DFT results

transition-state theory on r2SCAN+rVV10 (no better than guessing on published processes) run on TiN(100) (bare) versus OH-terminated a-SiO2 at 4.1 per nm², initial uptake of RuO4 after the inhibitor pivalic acid (100 Pa; a full layer wherever it stays), precursor pressure of 10 Pa (remark: this method missed its lab check on sticking probabilities; first steps on ideal surfaces, not a film's selectivity; one patch of a glass that a learned potential made; the limits are for a further step that takes 1 s or no time; the slab has a lower form; this approach missed its lab check on selectivity; uptake on TiN(100) is rough) finished: lower end of the estimated range of log10 of the TiN(100) versus SiO2 uptake-rate ratio at 150 °C = 7.0, upper bound on log10(r_TiN(100)/r_SiO2) at 150 °C = 13.8